Calculated properties

The (11-20) face of Hf2CBi (space group P63/mmc) (6.8 Å thick film) was studied in r2SCAN meta-GGA (remark: doubtful), where its density of electronic states g(E) within roughly 0.2 eV on either side of the Fermi level equals 0.509 states/eV per atom.
Sc2Pt5Zn (space group Pbam) was studied in OFR2, where its density of electronic states g(E) within roughly 0.4 eV on either side of the Fermi level equals 0.163 states/eV per atom.